Computed values

Formula  Symmetry  Case  Method  Result
Y₈C₃NSe₄  R-3m, #166  -  DFT-r2SCAN  lattice constant a 7.490 Å; lattice constant c 19.58 Å
Ti₄N  Cmmm, #65  F_N, 1 in 6  DFT-r2SCAN  lattice constant a 6.947 Å; lattice constant b 6.968 Å; lattice constant c 3.021 Å; mean distance from the doped site to its 6 nearest neighbours 2.176 Å; change in volume per atom 0.317 %